{"formula": "SrLaAg2Sn2", "sg": "P-3m1, no. 164", "xc": "DFT (r2SCAN)", "mass density [g/cc]": 6.768, "average distance from each atom to its closest neighbor [Å]": 3.008, "a [Å]": 4.832, "c-axis lattice parameter [Å]": 8.248, "mean distance d_avg of the 3 nearest atoms from the Sn site [Å]": 2.791}
{"formula": "K2Mg3GeP4", "sg": "C222, no. 21", "xc": "DFT (r2SCAN)", "mass density [g/cc]": 2.338, "average distance from each atom to its closest neighbor [Å]": 2.667, "a [Å]": 5.944, "b [Å]": 13.95, "c-axis lattice parameter [Å]": 5.958, "average bond length from K to its 20 closest atoms [Å]": 3.924}
{"formula": "NaPd3B", "sg": "P6/mmm", "xc": "DFT (r2SCAN)", "mass density [g/cc]": 7.951, "average distance from each atom to its closest neighbor [Å]": 2.256, "a [Å]": 5.560, "c-axis lattice parameter [Å]": 5.509, "mean distance d_avg of the 2 nearest atoms from the Pd site [Å]": 2.132}
{"formula": "LaBiO2S", "sg": "P2_1/m, no. 11", "xc": "hybrid DFT (HSE06)", "mass density [g/cc]": 6.770, "average distance from each atom to its closest neighbor [Å]": 2.410, "a [Å]": 6.616, "b [Å]": 4.077, "c-axis lattice parameter [Å]": 7.765, "lattice parameter β (conventional cell) [deg]": 105.2}
{"formula": "MgSnHg2S4", "sg": "I-42m, no. 121", "xc": "hybrid DFT (HSE06)", "mass density [g/cc]": 5.200, "average distance from each atom to its closest neighbor [Å]": 2.528, "a [Å]": 6.073, "c-axis lattice parameter [Å]": 11.65, "mean distance d_avg of the 4 nearest atoms from the Sn site [Å]": 2.781}
{"formula": "ScPd2Au", "sg": "P4/mmm, no. 123", "xc": "DFT (r2SCAN)", "mass density [g/cc]": 11.64, "average distance from each atom to its closest neighbor [Å]": 2.821, "a [Å]": 4.081, "c-axis lattice parameter [Å]": 3.896, "mean distance d_avg of the 12 nearest atoms from the Au site [Å]": 2.843}
{"formula": "Au5Ag", "sg": "P4/mmm, no. 123", "xc": "DFT (r2SCAN)", "mass density [g/cc]": 17.30, "average distance from each atom to its closest neighbor [Å]": 2.898, "a [Å]": 2.898, "c-axis lattice parameter [Å]": 12.49, "mean distance d_avg of the 12 nearest atoms from the Ag site [Å]": 2.905}
{"formula": "LaAuOSe", "sg": "P4/nmm, no. 129", "xc": "DFT (r2SCAN)", "mass density [g/cc]": 9.006, "average distance from each atom to its closest neighbor [Å]": 2.596, "a [Å]": 4.117, "c-axis lattice parameter [Å]": 9.374, "mean distance d_avg of the 8 nearest atoms from the Au site [Å]": 2.855}
{"formula": "TiFe2Pb", "sg": "Fm-3m", "xc": "DFT (r2SCAN)", "mass density [g/cc]": 10.80, "average distance from each atom to its closest neighbor [Å]": 2.636, "a [Å]": 6.087, "mean distance d_avg of the 8 nearest atoms from the Pb site [Å]": 2.636}
{"formula": "Hf3SiC", "sg": "Pm-3m, no. 221", "xc": "DFT (PBEsol)", "mass density [g/cc]": 11.39, "average distance from each atom to its closest neighbor [Å]": 2.370, "a [Å]": 4.377, "mean distance d_avg of the 2 nearest atoms from the Hf site [Å]": 2.189}
{"formula": "InAlGa2As2Sb2", "sg": "Pm, no. 6", "xc": "DFT (r2SCAN)", "mass density [g/cc]": 5.145, "average distance from each atom to its closest neighbor [Å]": 2.536, "a [Å]": 6.970, "b [Å]": 4.249, "c-axis lattice parameter [Å]": 7.352, "lattice parameter β (conventional cell) [deg]": 90.03}
{"formula": "Ba4N2HCl", "sg": "R-3m, no. 166", "xc": "DFT (r2SCAN)", "mass density [g/cc]": 4.921, "average distance from each atom to its closest neighbor [Å]": 2.874, "a [Å]": 4.057, "c-axis lattice parameter [Å]": 43.59, "mean distance d_avg of the 6 nearest atoms from the Cl site [Å]": 3.325}
{"formula": "CaSr2As2", "sg": "P-3m1, no. 164", "xc": "DFT (r2SCAN)", "mass density [g/cc]": 3.897, "average distance from each atom to its closest neighbor [Å]": 3.104, "a [Å]": 5.163, "c-axis lattice parameter [Å]": 6.741, "mean distance d_avg of the 4 nearest atoms from the Sr site [Å]": 3.104}
{"formula": "Hf3TiCN3", "sg": "Pmmm", "xc": "DFT (r2SCAN)", "mass density [g/cc]": 11.63, "average distance from each atom to its closest neighbor [Å]": 2.234, "a [Å]": 3.185, "b [Å]": 4.498, "c-axis lattice parameter [Å]": 6.353, "mean distance d_avg of the 6 nearest atoms from the Ti site [Å]": 2.231}
{"formula": "lithium hydrogen selenide (LiHSe)", "sg": "Amm2, no. 38", "xc": "rev-vdW-DF2", "mass density [g/cc]": 2.683, "average distance from each atom to its closest neighbor [Å]": 1.898, "a [Å]": 3.841, "b [Å]": 3.864, "mean distance d_avg of the 14 nearest atoms from the Li site [Å]": 3.178}
{"formula": "Y6Ge2TeSe3", "sg": "C2, no. 5", "xc": "DFT (r2SCAN)", "mass density [g/cc]": 5.656, "average distance from each atom to its closest neighbor [Å]": 2.880, "a [Å]": 7.190, "b [Å]": 12.56, "c-axis lattice parameter [Å]": 7.181, "lattice parameter β (conventional cell) [deg]": 109.2}
{"formula": "phi-AgIn2", "sg": "I4/mcm, no. 140", "xc": "DFT (r2SCAN)", "mass density [g/cc]": 8.323, "average distance from each atom to its closest neighbor [Å]": 2.930}
{"formula": "CdZn3Si2O8", "sg": "R-3m, no. 166", "xc": "DFT (r2SCAN)", "mass density [g/cc]": 5.734, "average distance from each atom to its closest neighbor [Å]": 1.799, "a [Å]": 5.897, "c-axis lattice parameter [Å]": 14.21, "mean distance d_avg of the 4 nearest atoms from the Si site [Å]": 1.661}
{"formula": "TaZrMn4", "sg": "F-43m, no. 216", "xc": "DFT (PBEsol)", "mass density [g/cc]": 10.24, "average distance from each atom to its closest neighbor [Å]": 2.551, "a [Å]": 6.832, "mean distance d_avg of the 16 nearest atoms from the Ta site [Å]": 2.864}
{"formula": "tungsten dioxide (WO2)", "sg": "Fm-3m, no. 225", "case": "+0.5% biaxial strain in the (001) plane", "xc": "DFT (r2SCAN)", "mass density [g/cc]": 12.16, "average distance from each atom to its closest neighbor [Å]": 2.124, "shortest W nearest-neighbour distance [Å]": 2.124, "longest W–neighbour distance in the first coordination sphere [Å]": 2.124, "(001) out-of-plane strain [%]": -0.963, "experiment": "unstrained WO2 (monoclinic, P21/c): density = 10.8 g/cm³ (298 K)"}
{"formula": "Na2ZnSnCl6", "sg": "R3, no. 146", "xc": "DFT (r2SCAN)", "mass density [g/cc]": 2.950, "average distance from each atom to its closest neighbor [Å]": 2.564, "a [Å]": 6.821, "c-axis lattice parameter [Å]": 18.55, "mean distance d_avg of the 6 nearest atoms from the Zn site [Å]": 2.505}
{"formula": "NaSr2AcTeSe3", "sg": "Pm, no. 6", "xc": "hybrid DFT (HSE06)", "mass density [g/cc]": 5.109, "average distance from each atom to its closest neighbor [Å]": 3.125, "a [Å]": 7.759, "b [Å]": 4.503, "c-axis lattice parameter [Å]": 7.819, "lattice parameter β (conventional cell) [deg]": 110.0}
{"formula": "Ba3SrMg2P4", "sg": "Cm, no. 8", "xc": "DFT (r2SCAN)", "mass density [g/cc]": 3.756, "average distance from each atom to its closest neighbor [Å]": 2.834, "a [Å]": 17.05, "b [Å]": 4.459, "c-axis lattice parameter [Å]": 7.820, "lattice parameter β (conventional cell) [deg]": 90.69}
{"formula": "LuNbS3O", "sg": "C2, no. 5", "xc": "DFT (r2SCAN)", "mass density [g/cc]": 5.252, "average distance from each atom to its closest neighbor [Å]": 2.246, "a [Å]": 7.849, "b [Å]": 15.07, "c-axis lattice parameter [Å]": 5.482, "lattice parameter β (conventional cell) [deg]": 132.2}